According to ωB97X-D3(BJ), the product complex of the gas-phase ligand exchange Ti(CH3)2Cp2 + Zn(C2H5)2 → Ti(C2H5)(CH3)Cp2 + Zn(C2H5)(CH3) (singlet) has a Zn-C distance (bond that the reaction forms) of 1.96 Å and a Zn-C Mayer bond order (bond that the reaction forms) of 1.00. At the ωB97X-D3(BJ) level, the transition state of the gas-phase ligand exchange B(CH2CH3)(CH3)2 + Zn(C2H5)2 → B(CH2CH3)2(CH3) + Zn(C2H5)(CH3) (singlet path, step 1 of 2) shows a Zn-C distance (bond that the reaction forms) of 2.55 Å and a Zn-C Mayer bond order (bond that the reaction forms) of 0.10.